DFT results

Compound & Symmetry & Functional & Result \\
\hline
testibiopalladite (PdSbTe) & - & r²SCAN & one-dimensional r.m.s. amplitude of vibration of palladium atoms at 298 K 0.086 Å; one-dimensional r.m.s. amplitude of vibration of antimony atoms at 298 K 0.089 Å; one-dimensional r.m.s. amplitude of vibration of tellurium atoms at 298 K 0.088 Å \\
Hf3Ge & P42/n & r²SCAN & one-dimensional r.m.s. amplitude of vibration of hafnium atoms at 298 K 0.072 Å; one-dimensional r.m.s. amplitude of vibration of germanium atoms at 298 K 0.069 Å \\
LiY$_2$Ti$_2$O$_5$S$_2$ & Immm, orthorhombic & r²SCAN & one-dimensional r.m.s. amplitude of vibration of lithium atoms at 298 K 0.150 Å; one-dimensional r.m.s. amplitude of vibration of yttrium atoms at 298 K 0.073 Å; one-dimensional r.m.s. amplitude of vibration of titanium atoms at 298 K 0.062 Å; one-dimensional r.m.s. amplitude of vibration of oxygen atoms at 298 K 0.081 Å; one-dimensional r.m.s. amplitude of vibration of sulfur atoms at 298 K 0.077 Å \\
K$_2$NiAs$_2$ & Cmcm, orthorhombic & r2SCAN+rVV10 & one-dimensional r.m.s. amplitude of vibration of potassium atoms at 298 K 0.153 Å; one-dimensional r.m.s. amplitude of vibration of nickel atoms at 298 K 0.128 Å; one-dimensional r.m.s. amplitude of vibration of arsenic atoms at 298 K 0.127 Å \\
CrZrTaO6 & P42nm & r2SCAN+U & one-dimensional r.m.s. amplitude of vibration of chromium atoms at 298 K 0.056 Å; one-dimensional r.m.s. amplitude of vibration of zirconium atoms at 298 K 0.070 Å; one-dimensional r.m.s. amplitude of vibration of tantalum atoms at 298 K 0.061 Å; one-dimensional r.m.s. amplitude of vibration of oxygen atoms at 298 K 0.073 Å \\
AgIn$_3$As$_2$S$_2$ & P-4m2, tetragonal & r2SCAN+rVV10 & one-dimensional r.m.s. amplitude of vibration of silver atoms at 298 K 0.194 Å; one-dimensional r.m.s. amplitude of vibration of indium atoms at 298 K 0.116 Å; one-dimensional r.m.s. amplitude of vibration of arsenic atoms at 298 K 0.107 Å; one-dimensional r.m.s. amplitude of vibration of sulfur atoms at 298 K 0.127 Å \\
CuGaAlO4 & P4122 & r²SCAN & one-dimensional r.m.s. amplitude of vibration of copper atoms at 298 K 0.066 Å; one-dimensional r.m.s. amplitude of vibration of gallium atoms at 298 K 0.059 Å; one-dimensional r.m.s. amplitude of vibration of aluminum atoms at 298 K 0.062 Å; one-dimensional r.m.s. amplitude of vibration of oxygen atoms at 298 K 0.069 Å \\
SrNi$_2$O$_4$ & P2$_1$/m, monoclinic & r2SCAN+U & one-dimensional r.m.s. amplitude of vibration of strontium atoms at 298 K 0.086 Å; one-dimensional r.m.s. amplitude of vibration of nickel atoms at 298 K 0.062 Å; one-dimensional r.m.s. amplitude of vibration of oxygen atoms at 298 K 0.078 Å \\